DFT results

DFT (PBEsol) gives a (110)-oriented surface of manganese cobalt oxide (MnCoO4) (space group Imma) (film thickness 8.0 Å) (remark: doubtful) a surface energy γ of 0.85 J/m^2.
HSEsol gives Mg2Sc2Pd3Pt9 (space group I4/mmm) a density of states N(E) averaged over approximately E_F ± 0.4 eV of 0.625 states/eV per atom and a ΔE_mix vs. P4/mmm MgScPd6 and P4/mmm MgScPt6 of 7.365 meV per atom.